At the DFT-r2SCAN level, a PtNiSi(001) slab in P4/nmm (12.0 Å thick film) shows a N(E) within ~0.2 eV of E<sub>F</sub> of 0.238 states/eV per atom.
At the WC level, NbW<sub>8</sub> in I4/mmm shows a N(E) within ~0.2 eV of E<sub>F</sub> of 0.426 states/eV per atom.
According to DFT (LDA), a L12 VPd<sub>3</sub>(111) slab (11.1 Å thick film) has a N(E) within ~0.2 eV of E<sub>F</sub> of 1.181 states/eV per atom, a spin polarization near the Fermi level of 60.82 % and a maximum local spin moment of 1.705 μB.
At the DFT-PBEsol level, the (100) surface of NbRh2Zn in I4/mmm (4.0 Å film) shows a N(E) within ~0.2 eV of E<sub>F</sub> of 1.027 states/eV per atom.
At the MS-B86bl level, a sheet of Ta2CSb2 in R-3m (2 layers) shows a N(E) within ~0.2 eV of E<sub>F</sub> of 0.402 states/eV per atom.
According to DFT-PBEsol, a Hf<sub>2</sub>Pd<sub>3</sub>In(10-10) slab in P-3m1 (12.0 Å thick film) has a N(E) within ~0.2 eV of E<sub>F</sub> of 0.677 states/eV per atom.
At the DFT-r2SCAN level, a Cu<sub>4</sub>GaTe<sub>5</sub>(11-20) slab in R3m (4.2 Å thick film) (remark: doubtful) shows a N(E) within ~0.2 eV of E<sub>F</sub> of 0.537 states/eV per atom.
At the DFT (LDA) level, Cu<sub>2</sub>P in Fm-3m shows a N(E) within ~0.2 eV of E<sub>F</sub> of 0.383 states/eV per atom and an average electron speed at the Fermi level of 7.960 10⁵ m/s.
At the DFT-r2SCAN level, a Mg<sub>4</sub>AgCu(100) slab in I422 (6.5 Å thick film) (remark: doubtful) shows a N(E) within ~0.2 eV of E<sub>F</sub> of 0.408 states/eV per atom.
According to DFT-r2SCAN, a La<sub>8</sub>Ag<sub>2</sub>Al(110) slab in C2/m (14.8 Å thick film) has a N(E) within ~0.2 eV of E<sub>F</sub> of 1.115 states/eV per atom.
At the v2-sregTM level, ZrNbSe<sub>4</sub> in P2/m shows a N(E) within ~0.2 eV of E<sub>F</sub> of 0.451 states/eV per atom.
At the r2SCAN+D3(BJ) level, an Y<sub>2</sub>CuSe(100) slab in Cmcm (7.7 Å thick film) shows a N(E) within ~0.2 eV of E<sub>F</sub> of 0.844 states/eV per atom.
At the DFT-r2SCAN level, a LaIr<sub>4</sub>Ge<sub>6</sub>(001) slab in I-42m (8.9 Å thick film) shows a N(E) within ~0.2 eV of E<sub>F</sub> of 0.401 states/eV per atom.
At the DFT-r2SCAN level, a TaPd<sub>2</sub>(001) slab in I4/mmm (12.5 Å thick film) shows a N(E) within ~0.2 eV of E<sub>F</sub> of 0.623 states/eV per atom.
At the MS-PBEl level, Au<sub>3</sub>Ag<sub>2</sub>In<sub>2</sub> in C2/m shows a N(E) within ~0.2 eV of E<sub>F</sub> of 0.266 states/eV per atom.
At the WC level, an Au<sub>8</sub>AgIn<sub>2</sub>(001) slab in Immm (5.9 Å thick film) (remark: doubtful) shows a N(E) within ~0.2 eV of E<sub>F</sub> of 0.238 states/eV per atom.